{"formula": "Mg3Zn3S2Se2Te2", "sg": "#1", "xc": "DFT (PBEsol)", "transverse sound velocity vt of the polycrystalline aggregate [km/s]": 2.179, "Debye characteristic temperature from elastic data [K]": 249.3}
{"formula": "Sn3BiSbSe6", "sg": "P312", "xc": "DFT (LDA)", "transverse sound velocity vt of the polycrystalline aggregate [km/s]": 1.798, "Debye characteristic temperature from elastic data [K]": 197.9}
{"formula": "ordered ZnSnSe1.5Te0.5", "sg": "#8", "xc": "DFT (r2SCAN)", "transverse sound velocity vt of the polycrystalline aggregate [km/s]": 1.367, "Debye characteristic temperature from elastic data [K]": 145.9}
{"formula": "SrAuSi2P3", "sg": "#11", "xc": "DFT (PBEsol)", "transverse sound velocity vt of the polycrystalline aggregate [km/s]": 2.063, "Debye characteristic temperature from elastic data [K]": 247.2}